First-principles data

- LiNiO2 [C2/m], (100) surface, 4.7 Å film: GGA-PBEsol highest spin magnetic moment among all atomic sites 0.632 μ_B
- MnP₂O₆ [P3̄1m]: GGA-PBEsol highest spin magnetic moment among all atomic sites 4.430 μ_B
- GaAlN2 [P3m1], Mn substituting for Al (site 1 of 2), 1 in 8: GGA-PBE highest spin magnetic moment among all atomic sites 3.503 μ_B
- MnNbO₄(100) surface [I4̄m2], 5.9 Å film: GGA-PBE (remark: doubtful) highest spin magnetic moment among all atomic sites 3.272 μ_B
- TiAlGa2O6 [R3]: r2SCAN meta-GGA highest spin magnetic moment among all atomic sites 0.901 μ_B
- rock-salt HoN: HSEsol (remark: not the ground state) highest spin magnetic moment among all atomic sites 3.974 μ_B; vs observed: ordered moment 8.9 μB (rock salt, for Ho)
- MnSnO₃ [R3c]: GGA-PBE (remark: not the ground state) highest spin magnetic moment among all atomic sites 4.425 μ_B
- VOCl [Pmmn], 2D sheet, 2 layers: r2SCAN+D3(BJ) highest spin magnetic moment among all atomic sites 1.876 μ_B